DFT results

Ca3LaNi2Co2N4 in P-4 | DFT (r2SCAN) | bulk modulus: 113 GPa
Fe2Be15B2 in R-3m | DFT (r2SCAN) | bulk modulus: 160 GPa
V2MoO5 in C2/c | r2SCAN+U | bulk modulus: 204 GPa
Y2Ir3In in R-3m | DFT (r2SCAN) | bulk modulus: 166 GPa
NiCrO2 in P21/m | r2SCAN+U | bulk modulus: 172 GPa
Ca3YTe4 in C2/m | DFT (r2SCAN) | bulk modulus: 46 GPa
Li19Sc4RhGa8 in F-43m | DFT (r2SCAN) | bulk modulus: 41 GPa
CoPdGe in Cmcm | DFT (r2SCAN) | bulk modulus: 161 GPa
CaSn3Te4 in Pm-3m | r2SCAN+rVV10 | bulk modulus: 45 GPa
Mn4VO5 in I4/m | r2SCAN+U | bulk modulus: 166 GPa
Fe7B3 in P63mc | DFT-PBEsol | bulk modulus: 242 GPa
YFeRhGe2 in P4/nmm | DFT (r2SCAN) | bulk modulus: 125 GPa
ThZr3Ir4 in Pmm2 | DFT (r2SCAN) | bulk modulus: 170 GPa
K2CoO3 in C2/m | DFT (r2SCAN) | bulk modulus: 37 GPa
FeNb15O11 in P4/mmm | DFT (r2SCAN) | bulk modulus: 228 GPa
Rb3Li(BF4)4 in Pm | DFT (r2SCAN) | bulk modulus: 16 GPa
Li7V5S12 in P-1 | DFT (r2SCAN) | bulk modulus: 61 GPa
WMo4TcC6 in P-62m | DFT (r2SCAN) | bulk modulus: 377 GPa
Sr2MgP2 in Cmc21 | r2SCAN+rVV10 | bulk modulus: 49 GPa
bixbyite-type thulium sesquisulfide | DFT (r2SCAN) | bulk modulus: 74 GPa
Ti2MoMn in Fm-3m | DFT-PBEsol | bulk modulus: 144 GPa
Cu3FeRh4O9 in C2/m | r2SCAN+U | bulk modulus: 163 GPa
Nb8Mn12Be3Zn in P2/m | DFT-PBEsol | bulk modulus: 240 GPa
PbSnS2 in R-3m | r2SCAN+rVV10 | bulk modulus: 60 GPa